DFT results

Crystal; Symmetry; Case; Method; Result
CrPtPdNi intermetallic; P2/m; under biaxial strain of -1.6% in the (010) plane; PBEsol; magnetic moment 0.0 μB per atom
CsCl-type PdAl; -; +1% axial strain in the [111] direction; MACE-MPA-0 (machine-learned potential); volume per atom 14 A^3/atom